With r2SCAN meta-GGA, we obtain for the (11-20) surface of CoCu6Al (space group R-3m) (4.0 Å film) a net magnetic moment of 0.21 μB per atom.